{"formula": "non-crystalline InGaZnO4", "case": "Ga atom (bonded to 4 O; 3.79 Å from the defect) at an O vacancy (charge +2; the missing O was bonded to 1 In, 2 Ga and 1 Zn; nearest metals In at 2.3 Å, Zn at 2.3 Å, Ga at 2.4 Å, Ga at 2.7 Å and Ga at 2.9 Å)", "xc": "r2SCAN meta-GGA", "remark": "not checked against measurements; a learned potential made the glass; includes a lasting rearrangement of the glass; without the cell's charged background, about 0.2 eV higher per unit of positive charge; with the core hole its sign may differ", "initial-state Ga 1s core-level shift (CLS) from the mean Ga binding energy in the defect-free film [eV]": 0.00, "initial-state Ga 1s core-level binding energy shift relative to the same atom in the defect-free structure [eV]": -0.32}